When the etch step (*Si)3Si(OH) + H2O(g) + H2O(g) → (*Si)2Si(OH)2 + *SiH + H2O(g) (H2O breaking the Si-Si back bond, with a second H2O as the proton's relay) on (111)-oriented silicon in which every top surface atom carries one H atom (simulation cell of 1.15 nm²) is calculated with r2SCAN+rVV10 (remark: its k-points omit Γ, so the gap may be too wide), the lowest unoccupied level of the slab (after the step, with any gaseous product gone, relative to vacuum) is -3.54 eV.
We ran HSE06-D3(BJ)//r2SCAN+rVV10 on the etch step (*O)SiF3 + H2(g) → *OH + SiHF3(g) (H2 breaking the last Si-O back bond; once the site has reacted with 2 HF) on α-cristobalite SiO2(101) surface with 4.9 single silanols/nm² (simulation cell of 1.63 nm²) and found that its lowest unoccupied level of the slab (after the step, with any gaseous product gone, relative to vacuum) is -1.47 eV.
We ran HSE06-D3(BJ)//r2SCAN+rVV10 on the etch step (*Ge)2(*GeH)GeF + HF(g) + HF(g) → (*Ge)2GeF2 + *GeH2 + HF(g) (HF breaking the Ge-Ge dimer bond, with a second HF as the proton's relay) on H-terminated Ge(100)-(2×1) (one H per dimer atom) (simulation cell of 1.28 nm²) (remark: its k-points omit Γ, so the gap may be too wide) and found that its lowest unoccupied level of the slab (after the step, with any gaseous product gone, relative to vacuum) is -3.62 eV.